Calculated properties

## La6Ru2IrAu [R3, No. 146]
r²SCAN results
reflectance (λ = 450 nm): 51 %
reflectance (λ = 550 nm): 52 %
reflectance (λ = 633 nm): 52 %
reflectance (λ = 650 nm): 52 %

## LaNiSi [I4_1md, No. 109]
r²SCAN results
reflectance (λ = 450 nm): 40 %
reflectance (λ = 550 nm): 49 %
reflectance (λ = 633 nm): 57 %
reflectance (λ = 650 nm): 57 %

## MgPt3Si [Cm, No. 8]
r²SCAN results
reflectance (λ = 450 nm): 54 %
reflectance (λ = 550 nm): 57 %
reflectance (λ = 633 nm): 58 %
reflectance (λ = 650 nm): 59 %

## TiNb5C6 [C2/m, No. 12]
r²SCAN results
reflectance (λ = 450 nm): 35 %
reflectance (λ = 550 nm): 37 %
reflectance (λ = 633 nm): 40 %
reflectance (λ = 650 nm): 41 %

## ScPdAuAl [F-43m, No. 216]
r²SCAN results
reflectance (λ = 450 nm): 30 %
reflectance (λ = 550 nm): 45 %
reflectance (λ = 633 nm): 68 %
reflectance (λ = 650 nm): 72 %

## Ba3CaTe2O9 [P-3m1, No. 164]
r²SCAN results
reflectance (λ = 450 nm): 8 %
reflectance (λ = 550 nm): 6 %
reflectance (λ = 633 nm): 17 %
reflectance (λ = 650 nm): 20 %

## AgAl [P4/nmm, No. 129]
r²SCAN results
reflectance (λ = 450 nm): 70 %
reflectance (λ = 550 nm): 68 %
reflectance (λ = 633 nm): 70 %
reflectance (λ = 650 nm): 70 %

## Ag2Au4Zn3 [C2/m, No. 12]
r²SCAN results
reflectance (λ = 450 nm): 63 %
reflectance (λ = 550 nm): 74 %
reflectance (λ = 633 nm): 83 %
reflectance (λ = 650 nm): 84 %

## ZrTi2Mn [Immm, No. 71]
r²SCAN results
reflectance (λ = 450 nm): 59 %
reflectance (λ = 550 nm): 59 %
reflectance (λ = 633 nm): 59 %
reflectance (λ = 650 nm): 60 %

## Sc4Sb2AsTe [P2/m, No. 10]
r²SCAN results
reflectance (λ = 450 nm): 42 %
reflectance (λ = 550 nm): 38 %
reflectance (λ = 633 nm): 38 %
reflectance (λ = 650 nm): 38 %

## Mg2ScS3 [P-3m1]
r²SCAN results
reflectance (λ = 450 nm): 16 %
reflectance (λ = 550 nm): 13 %
reflectance (λ = 633 nm): 9 %
reflectance (λ = 650 nm): 10 %

## Ba5Ge3 [P4/ncc, No. 130]
r²SCAN results
reflectance (λ = 450 nm): 43 %
reflectance (λ = 550 nm): 45 %
reflectance (λ = 633 nm): 43 %
reflectance (λ = 650 nm): 43 %